Calculated properties

- Mn13Si3 (P4mm): DFT (r2SCAN) calculated VBM–CBM gap 0.00 eV
- C₉H₅F₃Hg (P2₁2₁2₁, #19): r²SCAN+rVV10 calculated VBM–CBM gap 3.88 eV
- LiTlPaCl6 (P-31c): hybrid DFT (HSE06) calculated VBM–CBM gap 3.40 eV
- LiCaI3 (P21/m): hybrid DFT (HSE06) calculated VBM–CBM gap 4.76 eV
- YCoB₂ (Pnma, #62): DFT (r2SCAN) calculated VBM–CBM gap 0.11 eV
- LiZrCoSn (F-43m, #216): DFT (r2SCAN) calculated VBM–CBM gap 1.13 eV
- C₁₆H₁₃Cl₂P (P-1, #2): hybrid DFT (HSE06) calculated VBM–CBM gap 2.78 eV
- ZnMnP₂O₇ (P2₁/c, #14): r²SCAN+U calculated VBM–CBM gap 3.81 eV